According to r2SCAN meta-GGA, hexagonal AlPtV (P6₃/mmc, no. 194) (at the lattice parameters of MnPtAl) has an average nearest-neighbor distance of 2.583 Å and a mean bond length between the V site and its 14 nearest neighbours of 2.838 Å.